NiRb2Cl5 [I4mm, tetragonal], (100) slab, 14.1 Å film
functional: r2SCAN+rVV10
ionization energy: 6.82 eV

In3CuAg4 [P3m1, trigonal]
functional: DFT (PBEsol)
remark: without LO-TO splitting
top zone-centre optical mode: 199 1/cm

Ag2LaLiP2 [P-3m1, trigonal]
functional: PET-OMAD-S (machine-learned potential)
cell volume per atom: 18.1 A^3/atom

In3N2P [P1, triclinic], N_i^{0} defect, 24-atom cell
functional: rev-vdW-DF2
remark: doubtful: the moment doesn't fit the electron count, so bands are partly filled on this k-mesh
total magnetic moment per cell: 1.179 Bohr magnetons
largest local magnetic moment (spin contribution): 0.315 Bohr magnetons

BiCoRbCl6 [P312, trigonal], (11-20) slab, 13.4 Å film
functional: r2SCAN+rVV10
ionization energy: 6.12 eV

SnHfS3Se [Imm2, orthorhombic], (110) slab, 5.2 Å film
functional: r2SCAN+SOC
remark: doubtful: it includes the strain energy of another functional's geometry
γ_surf: 0.39 J m⁻²

MoWNbTa [P4mm, tetragonal], (110) slab, 6.8 Å film
functional: r2SCAN+SOC
remark: doubtful: it includes the strain energy of another functional's geometry
γ_surf: 3.01 J m⁻²

CuPN2 [I-42d], Nb substituting for Cu, 1 in 10
functional: DFT (PBEsol)
total magnetic moment per cell: 3.926 Bohr magnetons
largest local magnetic moment (spin contribution): 1.458 Bohr magnetons

NiPd3Co2 [P3m1, trigonal], (11-20) slab, 7.9 Å film
functional: r2SCAN meta-GGA
WF: 4.58 eV

MoZnF6 [R-3, rhombohedral], (11-20) slab, 7.8 Å film
functional: DFT (PBEsol)
net magnetization: 0.25 μB/atom

Zr2I5Cl [Amm2, orthorhombic]
functional: rVV10
shear modulus (VRH average): 8.65 GPa
E_VRH: 21.66 GPa
Hill-averaged Poisson ratio: 0.253

SnIrSe4 [C2/m, monoclinic], sheet, 4 layers
functional: DFT-LDA
electronic density of states near the Fermi level (within about 0.2 eV): 0.596 states/eV per atom